Crystal, Space group, System, Theory, Remark, Result
V2Fe3Al, P4/mmm, "(110)-oriented surface, d_slab = 8.0 Å", PET-OMat-S (machine-learned potential), -, γ_surf 2.40 J/m2
Ca2MoO5, C2, "(100)-oriented surface, d_slab = 8.6 Å", LDA, -, valence band maximum below the vacuum level 5.54 eV
Cr5Ge3C, P63/mcm, "Mo incorporated on the Cr sublattice (Mo_Cr) (8-fold site), 1-in-20 replacement", PBEsol, -, a-axis lattice constant 7.027 Å; cell parameter along the c axis 4.942 Å; average distance from the dopant site to its 8 nearest neighbors 2.525 Å; per-atom volume change ΔV/V0 1.381 %
CaFeIrP2, I-4m2, "(100) surface, 3.9 Å film", PBEsol, "doubtful: the cells may differ in a second way, such as a distortion that only some of them made, so their differences needn't come from the stated change", magnetization M 0.40 Bohr magnetons per atom
MgCd2Hg2Te5, R3m, "(11-20)-oriented surface, d_slab = 4.6 Å", r2SCAN, -, E_vac − E_CBM 3.41 eV
Ga4BAs5, I-4, "Se substituting for As (next to 4 Ga), 1 in 15", PBEsol, -, ΔE_sub 0.45 eV
YZnIn6, P4/mmm, "neutral Y-site vacancy (V_Y), simulation box of 32 atoms", r2SCAN, -, electronic DOS in a window of about ±0.4 eV centered on the Fermi energy 0.449 states/eV per atom
PbCd3S4, Cm, "(010) surface, 10.5 Å film", HSE06, -, γ_surf 0.28 J/m2
Rh2Co5, R-3m, "Ir incorporated on the Co sublattice (Ir_Co) (site 1 of 3), 5% Ir doping", PBEsol, -, electronic DOS in a window of about ±0.4 eV centered on the Fermi energy 1.312 states/eV per atom; spin polarisation near the Fermi level -28.56 %; total magnetic moment per cell 35.02 μB; maximum local spin moment 1.813 μB
Zr6C3N2, C2/m, -, PBEsol, -, cell volume per atom 13.5 Å³/atom
Ti4C3Bi, P63/mmc, -, r2SCAN, -, electronic DOS in a window of about ±0.4 eV centered on the Fermi energy 0.471 states/eV per atom
CaScPt2Al, I-4m2, "neutral Al-on-Ca antisite (Al_Ca), simulation box of 25 atoms", PBEsol, -, electronic DOS in a window of about ±0.4 eV centered on the Fermi energy 0.531 states/eV per atom
La3Au3AsP2H3, R3, -, PBEsol, -, cell volume per atom 17.4 Å³/atom
Sr2LaMn2O7, I4/mmm, "neutral O vacancy (site 2 of 3), 48-atom cell", HSE06, -, electronic DOS in a window of about ±0.4 eV centered on the Fermi energy 0.058 states/eV per atom; spin polarisation near the Fermi level 99.79 %; total magnetic moment per cell 30 μB; maximum local spin moment 3.552 μB
MgRhCuSn, F-43m, "(110) surface, 11.1 Å film", r2SCAN+SOC, doubtful: it includes the strain energy of another functional's geometry, γ_surf 0.99 J/m2
Tl2ZrSe3, P21/m, -, r2SCAN, -, hole effective mass mh* harmonically averaged over directions 0.331 m₀
Ca5MgS6, C2/m, -, MACE-MPA-0 (machine-learned potential), -, frequency of the lowest Γ-point optical mode (negative values denote imaginary frequencies) 135.0 cm^-1
KTcO3, P21/m, "neutral O-site vacancy (V_O) (4-fold site), simulation box of 30 atoms", PBEsol, -, theoretical width of the largest electronic gap close to EF 0.774 eV; theoretical energy of the lowest unoccupied state relative to the highest occupied state 0.774 eV
Pd4Ge, Cmmm, "neutral Pd-on-Ge antisite (Pd_Ge), simulation box of 30 atoms", r2SCAN, -, electronic DOS in a window of about ±0.4 eV centered on the Fermi energy 0.600 states/eV per atom
MoCo2Al, P4/mmm, "(110)-oriented surface, d_slab = 9.5 Å", PBEsol, -, γ_surf 2.92 J/m2
Sc3ZnAl2, P4/mmm, "(110)-oriented surface, d_slab = 7.0 Å", HSE06, -, theoretical bandgap 0.00 eV
IrSi, P21/c, "(010)-oriented surface, d_slab = 15.9 Å", HSE06, doubtful: it includes the strain energy of another functional's geometry, γ_surf 2.36 J/m2
CuSn2Sb3, Cc, "Pb incorporated on the Sn sublattice (Pb_Sn) (site 2 of 2), 1-in-12 replacement", PBEsol, -, ΔE_sub 0.38 eV
Hf2ZrTiN4, P4/mmm, "C incorporated on the N sublattice (C_N) (next to 4 Hf and 2 Zr), 1-in-16 replacement", HSE06, -, electronic DOS in a window of about ±0.4 eV centered on the Fermi energy 0.312 states/eV per atom
Cd2Sn2P3Sb, C2, -, r2SCAN, -, formation energy -0.12 eV/atom
In2Al3Sb5, Imm2, -, PET-MAD-S 1.6 (machine-learned potential), -, formation energy -0.25 eV/atom
Nb2CoSi2, C2/m, "(010) surface, 7.3 Å film", PBEsol, -, E_vac − EF 4.59 eV
LiNbFeSn, F-43m, "(110)-oriented surface, d_slab = 8.6 Å", r2SCAN+rVV10, -, maximum local spin moment 2.492 μB
Pb2SeTe, P2/m, "(110)-oriented surface, d_slab = 11.5 Å", WC, -, valence band maximum below the vacuum level 4.54 eV
HfFe4Ge2, P42/mnm, "neutral Ge vacancy, 28-atom cell, from the pure elements", PBEsol, -, formation energy E_f 2.84 eV
B3 ZnO, -, "Pt incorporated on the Zn sublattice (Pt_Zn), 1-in-16 replacement", r2SCAN+rVV10, doubtful, total magnetic moment per cell 2.031 μB
BaCaCdPAs, Cmc21, "(100)-oriented surface, d_slab = 8.7 Å", HSE06, doubtful: it includes the strain energy of another functional's geometry, γ_surf 0.84 J/m2